First-principles data

Q: What does DFT (r2SCAN) give for ScNb2Al4 [I4/mmm]?
A: The formation energy is -0.45 eV/atom.

Task: estimate the DFT-PBEsol result for SrCuInSe3 [P21/m].
Answer: lowest optical phonon at the zone centre (negative if imaginary) 41.03 cm⁻¹, mean lattice thermal conductivity at 300 K 1.352 W/(m K) and mean lattice thermal conductivity at 300 K with a single isotope of each element 1.355 W/(m K)

Q: What does PET-OMAD-S (machine-learned potential) give for Na₂Ag₂Al [Immm, orthorhombic]?
A: The bulk modulus is 33 GPa.

Task: estimate the DFT-PBEsol result for Pb₂Ag₂SeTeF₂ [P4mm, tetragonal] (remark: doubtful).
Answer: static dielectric constant 68.4

Q: What does DFT (r2SCAN) give for K₃Na₆As₂P [Immm, orthorhombic] (+3% biaxial strain in (010), no Poisson relaxation) (remark: without LO-TO splitting)?
A: The highest zone-center phonon frequency is 198 cm-1.

Q: What does DFT (LDA) give for TaS2 [R-3m] (-1.6% uniaxial strain along [1-100])?
A: The density of states within about 0.2 eV of the Fermi level is 0.461 states/eV per atom, the mean Fermi velocity is 5.601 10⁵ m/s, the energy relative to the unstrained cell is 2.714 meV/atom and the uniaxial stress, positive in tension is -2.868 GPa.

Task: estimate the DFT (r2SCAN) result for K₂CdTiO₄ [I-4, tetragonal].
Answer: static dielectric constant 11.2

Q: What does DFT (r2SCAN) give for CsLiTeBr₅Cl [P1, triclinic]?
A: The mean electronic relative permittivity is 3.257 and the long-wavelength refractive index (mean over directions) is 1.805.